DFT results

Task: estimate the DFT (LDA) result for rhombohedral AlCu3 in R-3m (remark: doubtful).
Answer: N(E) within ~0.2 eV of E_F 0.290 states/eV per atom and average v_F 7.635 10⁵ m/s

Task: estimate the DFT-PBEsol result for orthorhombic Fe2YLaGe2Si4 in Amm2.
Answer: atomic volume 16.5 Å^3/atom

Q: What does DFT (r2SCAN) give for orthorhombic Al2ZnPt5 in Cmmm?
A: The electron-phonon coupling strength λ is 0.170 and the electronic MFP λ_e (T = 300 K) is 17.19 nm.

Task: estimate the DFT-PBEsol result for cubic AlSc3N4 in Pm-3m (-0.75% uniaxial strain along [001]).
Answer: calculated minimum direct band gap 0.244 eV